Calculated properties

crystal  symmetry  case  theory  remark  shortest N–Cu bond length, q = +2 [angstrom]
Cu2O  Pn-3m  interstitial N  DD-RSH-CAM  this charge state isn't settled  1.88